Relaxed structures from a DFT study of an adlayer of AlF on Al-terminated D023-ZrAl3(110)

They can include metastable forms and reference structures, such as a clean host or a free molecule. Learned potentials proposed many of the starting structures, and made any amorphous part.

A slab (Al67FZr18), relaxed in rev-vdW-DF2 with the first 48 atoms held:
86
Lattice="12.1265 0 0 -0.2084 12.1247 0 0 0 25" pbc="T T F"
Al 6.063 0 6
Al 0.993 1.01 6
Al 8.05 2.021 6
Al 2.979 3.031 6
Al 10.036 4.042 6
Al 4.966 5.052 6
Al -0.104 6.062 6
Al 6.952 7.073 6
Al 1.882 8.083 6
Al 8.938 9.094 6
Al 3.869 10.104 6
Al 10.925 11.114 6
Al 3.529 0.505 7.417
Zr 10.662 1.439 7.417
Zr 5.437 2.602 7.417
Al 0.444 3.537 7.417
Al 7.502 4.546 7.417
Zr 2.508 5.481 7.417
Zr 9.41 6.644 7.417
Al 4.416 7.579 7.417
Al 11.474 8.588 7.417
Zr 6.481 9.523 7.417
Zr 1.256 10.685 7.417
Al 8.389 11.62 7.417
Al 6.063 0 8.834
Al 0.993 1.01 8.834
Al 8.05 2.021 8.834
Al 2.979 3.031 8.834
Al 10.036 4.042 8.834
Al 4.966 5.052 8.834
Al -0.104 6.062 8.834
Al 6.952 7.073 8.834
Al 1.882 8.083 8.834
Al 8.938 9.094 8.834
Al 3.869 10.104 8.834
Al 10.925 11.114 8.834
Zr 3.451 0.581 10.25
Al 10.584 1.516 10.25
Al 5.515 2.525 10.25
Zr 0.522 3.46 10.25
Zr 7.423 4.623 10.25
Al 2.43 5.558 10.25
Al 9.488 6.567 10.25
Zr 4.495 7.502 10.25
Zr 11.396 8.665 10.25
Al 6.403 9.599 10.25
Al 1.334 10.608 10.25
Zr 8.467 11.543 10.25
Al 6.064 0.001 11.59
Al 8.056 2.016 11.589
Al 10.022 4.04 11.605
Al -0.103 6.076 11.604
Al 1.887 8.077 11.589
Al 3.868 10.103 11.589
Al 1.005 1.024 11.726
Al 2.966 3.02 11.725
Al 4.965 5.069 11.732
Al 6.934 7.059 11.725
Al 8.952 9.112 11.725
Al 10.907 11.115 11.731
Al 0.4 3.582 12.97
Zr 10.67 1.474 13.112
Zr 5.438 2.599 13.061
Zr 2.475 5.474 13.11
Zr 9.414 6.639 13.055
Zr 6.466 9.537 13.052
Zr 1.259 10.683 13.06
Al 3.466 0.566 13.382
Al 7.424 4.617 13.41
Al 4.468 7.512 13.428
Al 11.401 8.662 13.409
Al 8.457 11.57 13.428
Al 8.031 2.033 14.244
Al 1.869 8.101 14.244
Al 3.871 10.108 14.245
Al 5.85 12.122 14.245
Al 9.998 4.085 14.288
Al 11.978 6.099 14.288
Al 6.938 7.072 14.543
Al 8.939 9.107 14.542
Al 1.019 0.953 14.609
Al 3.028 3.007 14.607
Al 4.992 5.057 14.562
Al 10.921 11.086 14.561
Al 0.543 3.418 15.527
F 0.129 3.826 17.101

A slab (Al67FZr18), relaxed in rev-vdW-DF2 with the first 48 atoms held:
86
Lattice="12.1265 0 0 -0.2084 12.1247 0 0 0 25" pbc="T T F"
Al 6.063 0 6
Al 0.993 1.01 6
Al 8.05 2.021 6
Al 2.979 3.031 6
Al 10.036 4.042 6
Al 4.966 5.052 6
Al -0.104 6.062 6
Al 6.952 7.073 6
Al 1.882 8.083 6
Al 8.938 9.094 6
Al 3.869 10.104 6
Al 10.925 11.114 6
Al 3.529 0.505 7.417
Zr 10.662 1.439 7.417
Zr 5.437 2.602 7.417
Al 0.444 3.537 7.417
Al 7.502 4.546 7.417
Zr 2.508 5.481 7.417
Zr 9.41 6.644 7.417
Al 4.416 7.579 7.417
Al 11.474 8.588 7.417
Zr 6.481 9.523 7.417
Zr 1.256 10.685 7.417
Al 8.389 11.62 7.417
Al 6.063 0 8.834
Al 0.993 1.01 8.834
Al 8.05 2.021 8.834
Al 2.979 3.031 8.834
Al 10.036 4.042 8.834
Al 4.966 5.052 8.834
Al -0.104 6.062 8.834
Al 6.952 7.073 8.834
Al 1.882 8.083 8.834
Al 8.938 9.094 8.834
Al 3.869 10.104 8.834
Al 10.925 11.114 8.834
Zr 3.451 0.581 10.25
Al 10.584 1.516 10.25
Al 5.515 2.525 10.25
Zr 0.522 3.46 10.25
Zr 7.423 4.623 10.25
Al 2.43 5.558 10.25
Al 9.488 6.567 10.25
Zr 4.495 7.502 10.25
Zr 11.396 8.665 10.25
Al 6.403 9.599 10.25
Al 1.334 10.608 10.25
Zr 8.467 11.543 10.25
Al 6.058 0.006 11.589
Al 8.048 2.007 11.604
Al 10.05 4.043 11.605
Al 12.016 6.067 11.589
Al 1.881 8.083 11.589
Al 3.869 10.105 11.59
Al 1.011 1.024 11.725
Al 2.981 3.014 11.732
Al 4.979 5.064 11.726
Al 6.941 7.059 11.725
Al 8.956 9.093 11.731
Al 10.911 11.096 11.725
Al 7.547 4.503 12.969
Zr 10.657 1.444 13.056
Zr 5.472 2.61 13.112
Zr 2.506 5.484 13.06
Zr 9.403 6.61 13.11
Zr 6.478 9.524 13.061
Zr 1.271 10.671 13.052
Al 3.477 0.571 13.428
Al 0.52 3.466 13.409
Al 4.479 7.517 13.382
Al 11.407 8.638 13.428
Al 8.462 11.544 13.41
Al -0.086 6.05 14.244
Al 1.886 8.086 14.245
Al 3.866 10.099 14.245
Al 5.867 12.106 14.244
Al 8.094 1.983 14.287
Al 10.073 3.998 14.288
Al 1.007 1.011 14.542
Al 10.925 11.1 14.543
Al 2.952 3.027 14.561
Al 4.91 5.077 14.608
Al 6.927 7.121 14.607
Al 8.943 9.12 14.562
Al 7.383 4.645 15.527
F 7.798 4.238 17.101

A slab (Al67FZr18), relaxed in rev-vdW-DF2 with the first 48 atoms held:
86
Lattice="12.1265 0 0 -0.2084 12.1247 0 0 0 25" pbc="T T F"
Al 6.063 0 6
Al 0.993 1.01 6
Al 8.05 2.021 6
Al 2.979 3.031 6
Al 10.036 4.042 6
Al 4.966 5.052 6
Al -0.104 6.062 6
Al 6.952 7.073 6
Al 1.882 8.083 6
Al 8.938 9.094 6
Al 3.869 10.104 6
Al 10.925 11.114 6
Al 3.529 0.505 7.417
Zr 10.662 1.439 7.417
Zr 5.437 2.602 7.417
Al 0.444 3.537 7.417
Al 7.502 4.546 7.417
Zr 2.508 5.481 7.417
Zr 9.41 6.644 7.417
Al 4.416 7.579 7.417
Al 11.474 8.588 7.417
Zr 6.481 9.523 7.417
Zr 1.256 10.685 7.417
Al 8.389 11.62 7.417
Al 6.063 0 8.834
Al 0.993 1.01 8.834
Al 8.05 2.021 8.834
Al 2.979 3.031 8.834
Al 10.036 4.042 8.834
Al 4.966 5.052 8.834
Al -0.104 6.062 8.834
Al 6.952 7.073 8.834
Al 1.882 8.083 8.834
Al 8.938 9.094 8.834
Al 3.869 10.104 8.834
Al 10.925 11.114 8.834
Zr 3.451 0.581 10.25
Al 10.584 1.516 10.25
Al 5.515 2.525 10.25
Zr 0.522 3.46 10.25
Zr 7.423 4.623 10.25
Al 2.43 5.558 10.25
Al 9.488 6.567 10.25
Zr 4.495 7.502 10.25
Zr 11.396 8.665 10.25
Al 6.403 9.599 10.25
Al 1.334 10.608 10.25
Zr 8.467 11.543 10.25
Al 6.052 0.003 11.591
Al 8.048 1.995 11.621
Al 10.054 4.044 11.583
Al 12.018 6.069 11.583
Al 1.881 8.084 11.587
Al 3.869 10.103 11.589
Al 1.006 1.026 11.726
Al 2.98 3.016 11.722
Al 4.982 5.064 11.721
Al 6.946 7.058 11.724
Al 8.956 9.096 11.734
Al 10.906 11.101 11.729
Al 7.589 4.467 12.952
Zr 1.269 10.672 13.049
Zr 10.645 1.456 13.068
Zr 5.465 2.611 13.09
Zr 2.503 5.487 13.054
Zr 9.412 6.616 13.1
Zr 6.478 9.523 13.071
Al 3.474 0.569 13.415
Al 0.527 3.467 13.392
Al 4.491 7.507 13.413
Al 11.406 8.647 13.428
Al 8.45 11.562 13.437
Al 10.122 4.021 14.248
Al -0.079 6.061 14.236
Al 1.888 8.091 14.241
Al 3.866 10.103 14.244
Al 5.86 12.123 14.242
Al 8.085 1.992 14.415
Al 0.998 1.011 14.537
Al 2.944 3.017 14.549
Al 10.923 11.108 14.544
Al 4.848 5.048 14.62
Al 6.961 7.089 14.619
Al 8.944 9.125 14.563
Al 7.253 4.533 15.461
F 7.756 2.937 16.17

A slab (Al69F3Zr18), relaxed in rev-vdW-DF2 with the first 48 atoms held:
90
Lattice="12.1265 0 0 -0.2084 12.1247 0 0 0 25" pbc="T T F"
Al 6.063 0 6
Al 0.993 1.01 6
Al 8.05 2.021 6
Al 2.979 3.031 6
Al 10.036 4.042 6
Al 4.966 5.052 6
Al -0.104 6.062 6
Al 6.952 7.073 6
Al 1.882 8.083 6
Al 8.938 9.094 6
Al 3.869 10.104 6
Al 10.925 11.114 6
Al 3.529 0.505 7.417
Zr 10.662 1.439 7.417
Zr 5.437 2.602 7.417
Al 0.444 3.537 7.417
Al 7.502 4.546 7.417
Zr 2.508 5.481 7.417
Zr 9.41 6.644 7.417
Al 4.416 7.579 7.417
Al 11.474 8.588 7.417
Zr 6.481 9.523 7.417
Zr 1.256 10.685 7.417
Al 8.389 11.62 7.417
Al 6.063 0 8.834
Al 0.993 1.01 8.834
Al 8.05 2.021 8.834
Al 2.979 3.031 8.834
Al 10.036 4.042 8.834
Al 4.966 5.052 8.834
Al -0.104 6.062 8.834
Al 6.952 7.073 8.834
Al 1.882 8.083 8.834
Al 8.938 9.094 8.834
Al 3.869 10.104 8.834
Al 10.925 11.114 8.834
Zr 3.451 0.581 10.25
Al 10.584 1.516 10.25
Al 5.515 2.525 10.25
Zr 0.522 3.46 10.25
Zr 7.423 4.623 10.25
Al 2.43 5.558 10.25
Al 9.488 6.567 10.25
Zr 4.495 7.502 10.25
Zr 11.396 8.665 10.25
Al 6.403 9.599 10.25
Al 1.334 10.608 10.25
Zr 8.467 11.543 10.25
Al 8.053 2.031 11.592
Al 10.041 4.046 11.586
Al 12.016 6.059 11.592
Al 1.89 8.084 11.618
Al 3.864 10.095 11.585
Al 5.846 12.123 11.596
Al 1.007 1.022 11.72
Al 2.972 3.02 11.722
Al 4.976 5.066 11.723
Al 8.947 9.099 11.71
Al 10.907 11.104 11.713
Al 6.942 7.048 11.755
Zr 1.282 10.678 13.048
Zr 10.666 1.428 13.08
Zr 5.455 2.596 13.056
Zr 2.496 5.486 13.068
Zr 9.435 6.622 13.14
Al 11.478 8.625 13.053
Zr 6.477 9.526 13.072
Al 7.436 4.588 13.329
Al 8.432 11.585 13.331
Al 3.474 0.585 13.374
Al 0.517 3.46 13.387
Al 4.439 7.535 13.379
Al 10.043 3.949 14.228
Al 3.902 10.14 14.239
Al 6.067 0.01 14.26
Al 8.044 2 14.262
Al -0.048 5.997 14.255
Al 1.835 8.011 14.352
Al 8.866 9.177 14.536
Al 0.991 1.028 14.567
Al 2.988 3.02 14.561
Al 4.985 5.07 14.564
Al 6.874 7.104 14.614
Al 10.91 11.091 14.585
Al 11.295 8.449 15.762
Al 1.144 10.21 15.848
Al 9.234 6.164 15.901
F 10.31 7.303 16.883
F 8.793 5.069 17.089
F 1.809 10.79 17.274

A slab (Al69F3Zr18), relaxed in rev-vdW-DF2 with the first 48 atoms held:
90
Lattice="12.1265 0 0 -0.2084 12.1247 0 0 0 25" pbc="T T F"
Al 6.063 0 6
Al 0.993 1.01 6
Al 8.05 2.021 6
Al 2.979 3.031 6
Al 10.036 4.042 6
Al 4.966 5.052 6
Al -0.104 6.062 6
Al 6.952 7.073 6
Al 1.882 8.083 6
Al 8.938 9.094 6
Al 3.869 10.104 6
Al 10.925 11.114 6
Al 3.529 0.505 7.417
Zr 10.662 1.439 7.417
Zr 5.437 2.602 7.417
Al 0.444 3.537 7.417
Al 7.502 4.546 7.417
Zr 2.508 5.481 7.417
Zr 9.41 6.644 7.417
Al 4.416 7.579 7.417
Al 11.474 8.588 7.417
Zr 6.481 9.523 7.417
Zr 1.256 10.685 7.417
Al 8.389 11.62 7.417
Al 6.063 0 8.834
Al 0.993 1.01 8.834
Al 8.05 2.021 8.834
Al 2.979 3.031 8.834
Al 10.036 4.042 8.834
Al 4.966 5.052 8.834
Al -0.104 6.062 8.834
Al 6.952 7.073 8.834
Al 1.882 8.083 8.834
Al 8.938 9.094 8.834
Al 3.869 10.104 8.834
Al 10.925 11.114 8.834
Zr 3.451 0.581 10.25
Al 10.584 1.516 10.25
Al 5.515 2.525 10.25
Zr 0.522 3.46 10.25
Zr 7.423 4.623 10.25
Al 2.43 5.558 10.25
Al 9.488 6.567 10.25
Zr 4.495 7.502 10.25
Zr 11.396 8.665 10.25
Al 6.403 9.599 10.25
Al 1.334 10.608 10.25
Zr 8.467 11.543 10.25
Al 6.069 0.003 11.564
Al 8.04 2.025 11.619
Al 10.039 4.052 11.613
Al 12.011 6.052 11.58
Al 1.875 8.083 11.587
Al 3.866 10.112 11.59
Al 1.02 1.025 11.726
Al 2.984 3.015 11.721
Al 4.98 5.064 11.739
Al 6.952 7.055 11.749
Al 10.924 11.11 11.692
Al 8.968 9.107 11.772
Zr 10.665 1.434 13.049
Zr 6.466 9.523 13.048
Zr 5.469 2.593 13.109
Al 7.483 4.569 13.113
Zr 2.501 5.482 13.059
Zr 1.27 10.675 13.056
Zr 9.447 6.62 13.183
Al 11.464 8.654 13.177
Al 0.503 3.464 13.336
Al 4.437 7.548 13.283
Al 8.448 11.57 13.286
Al 3.455 0.58 13.42
Al -0.007 6.019 14.217
Al 5.842 12.061 14.205
Al 8.137 1.893 14.325
Al 10.11 3.931 14.285
Al 1.909 8.085 14.27
Al 3.86 10.097 14.254
Al 10.912 11.066 14.524
Al 0.997 1.015 14.558
Al 2.905 3.05 14.551
Al 6.79 7.183 14.633
Al 4.824 5.168 14.666
Al 8.754 9.294 14.702
Al 6.581 3.524 15.644
Al 8.662 5.706 15.745
Al 10.553 7.856 15.827
F 7.745 4.509 16.76
F 11.85 8.191 16.843
F 9.639 6.618 16.966

A slab (Al69F3Zr18), relaxed in rev-vdW-DF2 with the first 48 atoms held:
90
Lattice="12.1265 0 0 -0.2084 12.1247 0 0 0 25" pbc="T T F"
Al 6.063 0 6
Al 0.993 1.01 6
Al 8.05 2.021 6
Al 2.979 3.031 6
Al 10.036 4.042 6
Al 4.966 5.052 6
Al -0.104 6.062 6
Al 6.952 7.073 6
Al 1.882 8.083 6
Al 8.938 9.094 6
Al 3.869 10.104 6
Al 10.925 11.114 6
Al 3.529 0.505 7.417
Zr 10.662 1.439 7.417
Zr 5.437 2.602 7.417
Al 0.444 3.537 7.417
Al 7.502 4.546 7.417
Zr 2.508 5.481 7.417
Zr 9.41 6.644 7.417
Al 4.416 7.579 7.417
Al 11.474 8.588 7.417
Zr 6.481 9.523 7.417
Zr 1.256 10.685 7.417
Al 8.389 11.62 7.417
Al 6.063 0 8.834
Al 0.993 1.01 8.834
Al 8.05 2.021 8.834
Al 2.979 3.031 8.834
Al 10.036 4.042 8.834
Al 4.966 5.052 8.834
Al -0.104 6.062 8.834
Al 6.952 7.073 8.834
Al 1.882 8.083 8.834
Al 8.938 9.094 8.834
Al 3.869 10.104 8.834
Al 10.925 11.114 8.834
Zr 3.451 0.581 10.25
Al 10.584 1.516 10.25
Al 5.515 2.525 10.25
Zr 0.522 3.46 10.25
Zr 7.423 4.623 10.25
Al 2.43 5.558 10.25
Al 9.488 6.567 10.25
Zr 4.495 7.502 10.25
Zr 11.396 8.665 10.25
Al 6.403 9.599 10.25
Al 1.334 10.608 10.25
Zr 8.467 11.543 10.25
Al 6.061 0.002 11.593
Al 8.044 2.03 11.589
Al 10.013 4.057 11.629
Al 1.904 8.092 11.601
Al 3.869 10.108 11.585
Al 1.007 0.999 11.732
Al 2.962 3.014 11.727
Al 4.981 5.051 11.699
Al 12.02 6.03 11.661
Al 6.946 7.055 11.731
Al 8.95 9.089 11.701
Al 10.904 11.087 11.761
Zr 2.536 5.493 13.047
Zr 9.408 6.615 13.044
Al 11.505 8.458 12.978
Zr 10.656 1.453 13.052
Zr 5.446 2.584 13.051
Zr 6.517 9.52 13.081
Al 7.463 4.572 13.187
Zr 1.242 10.635 13.151
Al 0.499 3.518 13.37
Al 4.536 7.489 13.407
Al 8.444 11.576 13.359
Al 3.447 0.565 13.453
Al 3.92 10.099 14.234
Al 8.037 2.021 14.279
Al 1.987 8.042 14.282
Al 5.864 12.122 14.251
Al 10.037 3.951 14.356
Al 2.968 3.048 14.548
Al 5.04 5.029 14.547
Al 0.004 6.014 14.483
Al 9.001 9.14 14.548
Al 0.987 1.099 14.555
Al 6.941 7.094 14.654
Al 10.855 11.345 14.699
Al 11.735 9.085 15.432
Al 8.56 5.471 15.859
Al 11.496 6.421 16.942
F 11.588 8.275 17.059
F 9.704 6.263 17.157
F 0.054 5.857 18.35

A slab (Al72F6Zr18), relaxed in rev-vdW-DF2 with the first 48 atoms held:
96
Lattice="12.1265 0 0 -0.2084 12.1247 0 0 0 25" pbc="T T F"
Al 6.063 0 6
Al 0.993 1.01 6
Al 8.05 2.021 6
Al 2.979 3.031 6
Al 10.036 4.042 6
Al 4.966 5.052 6
Al -0.104 6.062 6
Al 6.952 7.073 6
Al 1.882 8.083 6
Al 8.938 9.094 6
Al 3.869 10.104 6
Al 10.925 11.114 6
Al 3.529 0.505 7.417
Zr 10.662 1.439 7.417
Zr 5.437 2.602 7.417
Al 0.444 3.537 7.417
Al 7.502 4.546 7.417
Zr 2.508 5.481 7.417
Zr 9.41 6.644 7.417
Al 4.416 7.579 7.417
Al 11.474 8.588 7.417
Zr 6.481 9.523 7.417
Zr 1.256 10.685 7.417
Al 8.389 11.62 7.417
Al 6.063 0 8.834
Al 0.993 1.01 8.834
Al 8.05 2.021 8.834
Al 2.979 3.031 8.834
Al 10.036 4.042 8.834
Al 4.966 5.052 8.834
Al -0.104 6.062 8.834
Al 6.952 7.073 8.834
Al 1.882 8.083 8.834
Al 8.938 9.094 8.834
Al 3.869 10.104 8.834
Al 10.925 11.114 8.834
Zr 3.451 0.581 10.25
Al 10.584 1.516 10.25
Al 5.515 2.525 10.25
Zr 0.522 3.46 10.25
Zr 7.423 4.623 10.25
Al 2.43 5.558 10.25
Al 9.488 6.567 10.25
Zr 4.495 7.502 10.25
Zr 11.396 8.665 10.25
Al 6.403 9.599 10.25
Al 1.334 10.608 10.25
Zr 8.467 11.543 10.25
Al 6.06 0.011 11.634
Al 8.038 2.023 11.634
Al 10.033 4.053 11.634
Al 12.011 6.065 11.634
Al 1.879 8.094 11.634
Al 3.857 10.107 11.634
Al 1.017 1.013 11.74
Al 2.978 3.008 11.74
Al 4.99 5.054 11.74
Al 6.95 7.049 11.74
Al 8.962 9.096 11.74
Al 10.923 11.091 11.74
Zr 10.674 1.428 13.044
Zr 2.521 5.469 13.044
Zr 6.493 9.511 13.044
Al 3.52 0.514 13.087
Al 7.493 4.556 13.087
Al 11.465 8.598 13.087
Zr 5.463 2.578 13.161
Al 0.487 3.496 13.244
Zr 9.436 6.619 13.16
Al 4.459 7.537 13.244
Zr 1.282 10.661 13.16
Al 8.432 11.579 13.244
Al 8.189 1.937 14.346
Al 10.126 3.907 14.345
Al 0.035 5.979 14.345
Al 1.972 7.948 14.345
Al 4.007 10.02 14.345
Al 5.945 11.989 14.346
Al 0.881 1.158 14.655
Al 2.834 3.142 14.654
Al 4.854 5.2 14.654
Al 6.807 7.184 14.654
Al 8.826 9.242 14.654
Al 10.779 11.225 14.654
Al 4.601 1.503 15.743
Al 6.523 3.465 15.741
Al 8.574 5.545 15.743
Al 10.495 7.508 15.739
Al 0.417 9.584 15.741
Al 2.339 11.546 15.742
F 3.632 0.403 16.856
F 7.607 4.446 16.857
F 11.578 8.486 16.858
F 5.622 2.429 16.998
F 9.595 6.471 16.998
F 1.437 10.508 16.998

A slab (Al72F6Zr18), relaxed in rev-vdW-DF2 with the first 48 atoms held:
96
Lattice="12.1265 0 0 -0.2084 12.1247 0 0 0 25" pbc="T T F"
Al 6.063 0 6
Al 0.993 1.01 6
Al 8.05 2.021 6
Al 2.979 3.031 6
Al 10.036 4.042 6
Al 4.966 5.052 6
Al -0.104 6.062 6
Al 6.952 7.073 6
Al 1.882 8.083 6
Al 8.938 9.094 6
Al 3.869 10.104 6
Al 10.925 11.114 6
Al 3.529 0.505 7.417
Zr 10.662 1.439 7.417
Zr 5.437 2.602 7.417
Al 0.444 3.537 7.417
Al 7.502 4.546 7.417
Zr 2.508 5.481 7.417
Zr 9.41 6.644 7.417
Al 4.416 7.579 7.417
Al 11.474 8.588 7.417
Zr 6.481 9.523 7.417
Zr 1.256 10.685 7.417
Al 8.389 11.62 7.417
Al 6.063 0 8.834
Al 0.993 1.01 8.834
Al 8.05 2.021 8.834
Al 2.979 3.031 8.834
Al 10.036 4.042 8.834
Al 4.966 5.052 8.834
Al -0.104 6.062 8.834
Al 6.952 7.073 8.834
Al 1.882 8.083 8.834
Al 8.938 9.094 8.834
Al 3.869 10.104 8.834
Al 10.925 11.114 8.834
Zr 3.451 0.581 10.25
Al 10.584 1.516 10.25
Al 5.515 2.525 10.25
Zr 0.522 3.46 10.25
Zr 7.423 4.623 10.25
Al 2.43 5.558 10.25
Al 9.488 6.567 10.25
Zr 4.495 7.502 10.25
Zr 11.396 8.665 10.25
Al 6.403 9.599 10.25
Al 1.334 10.608 10.25
Zr 8.467 11.543 10.25
Al 8.057 2.016 11.604
Al 10.049 4.045 11.59
Al 12.018 6.065 11.581
Al 1.879 8.085 11.643
Al 3.873 10.106 11.605
Al 5.842 12.118 11.589
Al 1.009 1.019 11.719
Al 4.963 5.059 11.707
Al 6.94 7.046 11.723
Al 8.945 9.097 11.697
Al 10.909 11.107 11.718
Al 2.949 3.025 11.775
Zr 10.674 1.434 13.093
Zr 5.449 2.59 13.07
Al 4.418 7.608 13.059
Al 11.445 8.647 13.069
Zr 6.485 9.529 13.079
Zr 1.298 10.679 13.06
Zr 2.484 5.522 13.171
Zr 9.397 6.628 13.157
Al 3.5 0.55 13.317
Al 0.478 3.485 13.269
Al 7.455 4.559 13.271
Al 8.458 11.582 13.319
Al 11.982 6.033 14.225
Al 6.098 0.028 14.261
Al 8.048 1.996 14.282
Al 10.003 3.953 14.255
Al 3.847 10.126 14.311
Al 1.739 8.07 14.415
Al 5.054 4.95 14.532
Al 8.918 9.159 14.52
Al 1.008 1.052 14.577
Al 6.839 7.041 14.577
Al 10.934 11.102 14.626
Al 3.038 2.915 14.689
Al 4.044 7.204 15.802
Al 11.383 8.542 15.799
Al 1.946 5.06 15.93
Al 9.324 6.285 15.938
Al 5.813 9.185 15.905
Al 1.241 10.308 15.875
F 0.575 4.94 16.903
F 10.413 7.401 16.912
F 3.074 6.076 16.967
F 8.697 5.289 17.122
F 6.471 9.83 17.304
F 1.868 10.893 17.312

A slab (Al72F6Zr18), relaxed in rev-vdW-DF2 with the first 48 atoms held:
96
Lattice="12.1265 0 0 -0.2084 12.1247 0 0 0 25" pbc="T T F"
Al 6.063 0 6
Al 0.993 1.01 6
Al 8.05 2.021 6
Al 2.979 3.031 6
Al 10.036 4.042 6
Al 4.966 5.052 6
Al -0.104 6.062 6
Al 6.952 7.073 6
Al 1.882 8.083 6
Al 8.938 9.094 6
Al 3.869 10.104 6
Al 10.925 11.114 6
Al 3.529 0.505 7.417
Zr 10.662 1.439 7.417
Zr 5.437 2.602 7.417
Al 0.444 3.537 7.417
Al 7.502 4.546 7.417
Zr 2.508 5.481 7.417
Zr 9.41 6.644 7.417
Al 4.416 7.579 7.417
Al 11.474 8.588 7.417
Zr 6.481 9.523 7.417
Zr 1.256 10.685 7.417
Al 8.389 11.62 7.417
Al 6.063 0 8.834
Al 0.993 1.01 8.834
Al 8.05 2.021 8.834
Al 2.979 3.031 8.834
Al 10.036 4.042 8.834
Al 4.966 5.052 8.834
Al -0.104 6.062 8.834
Al 6.952 7.073 8.834
Al 1.882 8.083 8.834
Al 8.938 9.094 8.834
Al 3.869 10.104 8.834
Al 10.925 11.114 8.834
Zr 3.451 0.581 10.25
Al 10.584 1.516 10.25
Al 5.515 2.525 10.25
Zr 0.522 3.46 10.25
Zr 7.423 4.623 10.25
Al 2.43 5.558 10.25
Al 9.488 6.567 10.25
Zr 4.495 7.502 10.25
Zr 11.396 8.665 10.25
Al 6.403 9.599 10.25
Al 1.334 10.608 10.25
Zr 8.467 11.543 10.25
Al 6.061 0.006 11.639
Al 8.043 2.023 11.637
Al 10.033 4.048 11.64
Al 12.015 6.065 11.638
Al 1.88 8.089 11.639
Al 3.862 10.107 11.638
Al 1 1.017 11.722
Al 2.97 3.022 11.726
Al 4.972 5.059 11.722
Al 6.943 7.064 11.726
Al 8.945 9.1 11.722
Al 10.916 11.105 11.726
Al 3.515 0.518 13.042
Al 7.487 4.559 13.042
Al 11.46 8.601 13.042
Zr 10.674 1.426 13.106
Zr 5.456 2.583 13.075
Zr 2.52 5.468 13.107
Zr 9.429 6.625 13.075
Zr 6.493 9.509 13.106
Zr 1.275 10.666 13.075
Al 0.493 3.487 13.349
Al 4.466 7.528 13.349
Al 8.439 11.569 13.349
Al 8.12 2.025 14.361
Al 10.028 3.967 14.368
Al -0.034 6.067 14.364
Al 1.875 8.009 14.367
Al 3.939 10.11 14.364
Al 5.848 12.051 14.366
Al 1 1.04 14.601
Al 2.949 3.02 14.608
Al 4.974 5.082 14.603
Al 6.922 7.062 14.606
Al 8.946 9.123 14.601
Al 10.895 11.104 14.607
Al 3.522 0.5 15.799
Al 7.495 4.542 15.798
Al 11.467 8.583 15.799
Al 5.634 2.395 15.851
Al 9.608 6.436 15.851
Al 1.454 10.478 15.851
F 4.642 1.431 17.054
F 6.578 3.405 17.051
F 8.612 5.476 17.054
F 10.548 7.449 17.052
F 0.461 9.515 17.054
F 2.392 11.492 17.052

A slab (Al72F6Zr18), relaxed in rev-vdW-DF2 with the first 48 atoms held:
96
Lattice="12.1265 0 0 -0.2084 12.1247 0 0 0 25" pbc="T T F"
Al 6.063 0 6
Al 0.993 1.01 6
Al 8.05 2.021 6
Al 2.979 3.031 6
Al 10.036 4.042 6
Al 4.966 5.052 6
Al -0.104 6.062 6
Al 6.952 7.073 6
Al 1.882 8.083 6
Al 8.938 9.094 6
Al 3.869 10.104 6
Al 10.925 11.114 6
Al 3.529 0.505 7.417
Zr 10.662 1.439 7.417
Zr 5.437 2.602 7.417
Al 0.444 3.537 7.417
Al 7.502 4.546 7.417
Zr 2.508 5.481 7.417
Zr 9.41 6.644 7.417
Al 4.416 7.579 7.417
Al 11.474 8.588 7.417
Zr 6.481 9.523 7.417
Zr 1.256 10.685 7.417
Al 8.389 11.62 7.417
Al 6.063 0 8.834
Al 0.993 1.01 8.834
Al 8.05 2.021 8.834
Al 2.979 3.031 8.834
Al 10.036 4.042 8.834
Al 4.966 5.052 8.834
Al -0.104 6.062 8.834
Al 6.952 7.073 8.834
Al 1.882 8.083 8.834
Al 8.938 9.094 8.834
Al 3.869 10.104 8.834
Al 10.925 11.114 8.834
Zr 3.451 0.581 10.25
Al 10.584 1.516 10.25
Al 5.515 2.525 10.25
Zr 0.522 3.46 10.25
Zr 7.423 4.623 10.25
Al 2.43 5.558 10.25
Al 9.488 6.567 10.25
Zr 4.495 7.502 10.25
Zr 11.396 8.665 10.25
Al 6.403 9.599 10.25
Al 1.334 10.608 10.25
Zr 8.467 11.543 10.25
Al 6.063 0 11.605
Al 8.055 2.038 11.58
Al 10.036 4.041 11.604
Al -0.104 6.062 11.63
Al 1.882 8.084 11.603
Al 3.864 10.087 11.58
Al 1.008 1.016 11.705
Al 2.97 3.028 11.716
Al 4.968 5.079 11.75
Al 6.95 7.046 11.749
Al 8.948 9.097 11.716
Al 10.91 11.109 11.705
Zr 10.66 1.437 13.091
Zr 5.45 2.596 13.063
Al 0.452 3.503 13.062
Al 11.467 8.622 13.062
Zr 6.467 9.529 13.063
Zr 1.257 10.688 13.092
Zr 2.487 5.509 13.187
Zr 9.431 6.616 13.188
Al 3.489 0.557 13.309
Al 7.479 4.546 13.255
Al 4.439 7.579 13.255
Al 8.429 11.567 13.309
Al 6.063 0 14.279
Al 8.015 1.964 14.256
Al 10.062 4.004 14.29
Al -0.104 6.062 14.332
Al 1.857 8.121 14.289
Al 3.903 10.161 14.256
Al 1.032 1.071 14.578
Al 3.092 2.949 14.561
Al 5.082 5.016 14.609
Al 6.835 7.108 14.61
Al 8.825 9.177 14.562
Al 10.886 11.053 14.578
Al 0.819 3.895 15.82
Al 11.095 8.227 15.819
Al 11 2.078 15.92
Al 9.025 6.013 15.948
Al 2.889 6.107 15.946
Al 0.915 10.043 15.921
F 1.854 4.967 16.96
F 10.06 7.154 16.96
F 8.438 4.97 17.114
F 3.474 7.151 17.113
F 10.348 1.412 17.309
F 1.567 10.708 17.309
